amorphous InGaZnO4 of low density (5.53 g/cm³), Zn atom (bonded to 3 O; 3.16 Å from the defect) at an O vacancy holding one H (charge +1; as H on metal; the missing O was bonded to 1 Ga and 3 Zn; nearest metals Ga at 1.9 Å, Zn at 2.1 Å, Zn at 2.7 Å, Zn at 3.3 Å and Zn at 3.4 Å)
functional: r²SCAN
remark: not checked against measurements; a learned potential made the glass; without the cell's charged background, about 0.2 eV higher per unit of positive charge; with the core hole its sign may differ
initial-state zinc 1s core-electron binding energy minus its mean value in the film without defects: 1.06 eV
Zn 1s binding energy shift in the initial-state approximation, relative to the same atom without the defect: -0.04 eV